Computed values

PBEsol predicts that CaSr4Ba7 (space group #164) has a GH of 6.28 GPa, a Hill Young's modulus EH of 15.72 GPa, a C11 of 23.73 GPa, a C12 of 6.02 GPa, a C13 of 2.36 GPa and a C33 of 26.33 GPa. r2SCAN+rVV10 predicts that a 2D form of GaCrSe3 (space group #11) (2L) has an orientationally averaged effective hole mass (harmonic average) of 0.520 m0 and a largest local spin magnetic moment μ_spin of 3.046 μ_B.